{"formula": "YSnO2F", "sg": "No. 129", "case": "H(i) defect", "xc": "r2SCAN+rVV10, against HSE06's band edges", "donor level below the CBM [eV]": 1.70, "acceptor CTL w.r.t. VBM [eV]": 1.18, "depth of the defect's deepest level from the nearer band edge [eV]": 1.18, "E_f(H_i⁺, EF = E_VBM) [eV]": 0.66}
{"formula": "Mg3B2N4", "sg": "P42/nnm", "case": "Zn on Mg's site", "xc": "r2SCAN, against HSE06's band edges", "donor level below the CBM [eV]": 3.10, "depth of the defect's deepest level from the nearer band edge [eV]": 0.55}
{"formula": "silver tungsten telluride Ag2WTe4", "sg": "No. 121", "case": "H(i) defect", "xc": "r2SCAN+rVV10, against HSE06's band edges", "donor level below the CBM [eV]": 0.73, "acceptor CTL w.r.t. VBM [eV]": 0.43, "depth of the defect's deepest level from the nearer band edge [eV]": 0.43, "E_f(H_i⁺, EF = E_VBM) [eV]": 1.43}
{"formula": "AlNbO3", "sg": "P21", "case": "interstitial H", "xc": "r2SCAN, against HSE06's band edges", "donor level below the CBM [eV]": 0.88, "depth of the defect's deepest level from the nearer band edge [eV]": 0.88, "acceptor CTL w.r.t. VBM [eV]": 1.51, "E_f(H_i⁺, EF = E_VBM) [eV]": 0.75}